First-principles data

| Crystal | System | Theory | Shortest bond from adsorbate Cl to surface Hf [Å] | Shortest bond from adsorbate Al to surface O [Å] | Largest change in Al-Cl bond length on adsorption [Å] | Largest change in Al-C bond length on adsorption [Å] |
|---|---|---|---|---|---|---|
| AlMe2Cl adsorbed on hydroxylated monoclinic HfO2(001), with 7.6 bridging OH per nm² | coverage 0.95 per nm², intact | r2SCAN+rVV10 | 2.76 | 1.82 | 0.153 | 0.040 |